First-principles data

Within DFT-PBEsol, Ir (fcc) sigma-3 (111)[1-10] symmetric tilt grain boundary containing Mn (0.77 nm² per solute atom) (remark: the same calculation in r2SCAN missed its lab check) is found to have an impurity segregation energy from substitutional solution in bulk iridium, energetically most favourable site (negative if bound) of -0.10 eV.